At the ωB97M-V/SMD//B3LYP-D4 level, the second TS in the aqueous In-O bond-breaking reaction between HF and the InCl2(H2O)-OIn(OH)2(H2O) cluster model of In2O3 (3 further explicit waters, etchant at 1 mol/L, a path on which the metal first binds the new group; at this point: In-O breaks) shows an In-O WBO (bond to leaving group) of 0.06, a charge of the central In in Knizia's intrinsic atomic orbital scheme of 1.35 e and an IAO partial charge of the leaving oxygen atom of -0.90 e.